Calculated properties

| Crystal | Symmetry | System | Theory | Remark | Result |
|---|---|---|---|---|---|
| trigonal Ti2CN4 | P-3m1, #164 | - | r2SCAN | - | harmonic average of the effective mass of holes over crystal directions 1.433 m₀; polycrystalline shear modulus in the Voigt-Reuss-Hill approximation 28.61 GPa; E_VRH 81.67 GPa; elastic stiffness c11 224.6 GPa; elastic stiffness c12 168.1 GPa |
| monoclinic ordered Co2Al2Si0.5Ge0.5 | C2/m, #12 | - | HSE12 | - | computed E_g 0.00 eV |
| orthorhombic LaZn2HgSi | Fmm2, #42 | - | HSE06 | - | volume 20.6 Å³/atom |
| cubic Mg6TiO8 | Fm-3m, #225 | uniaxial strain ∥ [001]: -1.5% | PBEsol | - | elastic strain energy 1.645 meV/atom; uniaxial stress (tension positive) -3.358 GPa |
| tetragonal SrGa2Bi | P4/mmm, #123 | - | WC | doubtful | Fermi-surface average of v_F 5.836 10⁵ m/s |
| TiMnIrSn | F-43m | - | PBEsol | - | heat of formation -0.43 eV atom⁻¹ |
| cubic MgHfNi2 | Fm-3m, #225 | - | r2SCAN | - | density of states within about 0.2 eV of the Fermi energy 0.635 states/eV per atom; Fermi-surface average of v_F 5.374 10⁵ m/s |
| monoclinic InGaAlVAs4 | Pm, #6 | - | r²SCAN0 | - | net magnetic moment μ 0.25 μB/atom |
| orthorhombic Rh3Pd3Zn3InGa2 | Cmm2, #35 | - | r2SCAN | - | cell parameter a 4.372 angstrom; cell parameter along the b axis 13.12 angstrom; unit-cell parameter c 5.973 angstrom; density ρ 10.45 g/cm^3; mean distance to the closest neighbouring atom 2.595 angstrom; shortest Ga–X distance (X in the first shell) 2.556 angstrom |
| orthorhombic ordered Sn0.5Si0.5O2 | Cmmm, #65 | ε_biax = -4.5% in the (001) plane | GLLB-SC | - | computed E_g^dir 5.615 eV |
| SnHf2SiO8 | Immm | - | TM | - | volume 11.2 Å³/atom |
| orthorhombic BeCd3SeTe3 | Amm2, #38 | - | r2SCAN | - | mean clamped-ion dielectric constant 7.132; long-wavelength index of refraction (isotropic average) 2.671 |
| monoclinic Ge7C | Pm, #6 | - | MACE-MPA-0 (machine-learned potential) | without LO-TO splitting | maximum zone-center phonon frequency (no LO-TO splitting) 488 1/cm |
| tetragonal BaPdGe3 | I4mm, #107 | uniaxial strain ∥ [110]: -3% | optB88-vdW | - | density of states within about 0.2 eV of the Fermi energy 0.405 states/eV per atom; elastic strain energy 5.300 meV/atom; uniaxial stress (tension positive) -2.549 GPa |
| trigonal Ti3PtSe8 | P-3m1, #164 | with the lattice vectors of Hf3PtSe8 | HSE06+D3(BJ) | doubtful: the gap is so narrow that the bands may be crossed or inverted | computed E_g 0.13 eV |
| Ba2WO5 | Pnma | - | r²SCAN+D3(BJ)-ATM+SOC | - | volume 15.2 Å³/atom |
| rhombohedral Pd3TeSe | R3, #146 | - | r2SCAN | - | density ρ 8.670 g/cm^3; mean distance to the closest neighbouring atom 2.571 angstrom; mean Te–neighbor distance (6 nearest neighbors) 2.673 angstrom; mean Se–neighbor distance (6 nearest neighbors) 2.570 angstrom |
| rhombohedral Ba2Mg3Ge | R-3m, #166 | - | HISS | - | computed E_g 0.00 eV |
| cubic Cu7In | Fm-3m, #225 | - | HSE06 | - | B_0 116 GPa |
| trigonal NiAuBi2 | P-3m1, #164 | - | HSE06 | doubtful | Fermi-surface average of v_F 8.211 10⁵ m/s |
| cubic La6LuScO2 | Fm-3m, #225 | - | PBEsol | without LO-TO splitting | maximum zone-center phonon frequency (no LO-TO splitting) 338 1/cm |
| orthorhombic ordered Cs0.6Li0.4Cl | Imm2, #44 | - | r2SCAN | - | static dielectric constant 6.8 |
| monoclinic ordered In0.25Ga0.25Al0.5N | Cm, #8 | - | HSE06 | - | computed E_g 2.97 eV |
| orthorhombic BaPb2O3 | Immm, #71 | - | AM05 | - | minimum optical phonon frequency ω_min at the Γ point (imaginary modes negative) -177.3 1/cm |